Within rev-vdW-DF2//r²SCAN+rVV10, the removal of one surface atom as SiCl2(g) on Si(111), with one H on each top Si atom, after replacing 5.2 H per nm² by Cl (1.15 nm² cell) (remark: not checked against measurements; an upper bound) is found to have an energy required for removal at the least strongly held site found, any ligands being taken from the surface of 5.27 eV.

The removal of one surface atom as Cu(g) on Cu(110) slab, initially bare, with Cl surface coverage of 1.4 atoms per square nanometre (cell area 0.72 nm²) was studied in rev-vdW-DF2//r²SCAN+rVV10 (remark: not checked against measurements; an upper bound), where its energy required for removal at the least strongly held site found, any ligands being taken from the surface equals 3.93 eV.

The removal of one surface atom as H2O(g) on m-HfO2(-111), initially bare, θ(HBr) = 1.5 nm⁻² (cell area 1.31 nm²) was studied in HSE06//r²SCAN+rVV10 (remark: not checked against measurements; an upper bound), where its energy required for removal at the least strongly held site found, any ligands being taken from the surface equals 2.51 eV.

Within r²SCAN+rVV10, the removal of one surface atom as AlH3(g) on Al(100) slab, initially bare, with H surface coverage of 9.4 atoms per square nanometre (cell area 1.27 nm²) (remark: not checked against measurements; an upper bound) is found to have an energy required for removal at the least strongly held site found, any ligands being taken from the surface of 2.14 eV.